Calculated properties

Formula  Space group  System  Functional  Average DOS within approximately ±0.2 eV of the Fermi level [states/eV per atom]  ⟨vF⟩ [10⁵ m/s]
beta-brass (CuZn)  Pm-3m  -2.4% biaxial strain in the (110) plane  WC  0.242  13.06